Calculated properties

a 3-atom Co cluster on TiN(111), with a full layer of O in the places of the next N (unreacted with the surface) was studied in RPBE (remark: the same calculation in r2SCAN+rVV10 missed its lab check; rests on an intact structure that is metastable against reacting with the surface; an idealized termination), where its energy of the heaped or upright form less the flat-lying form equals 0.06 eV.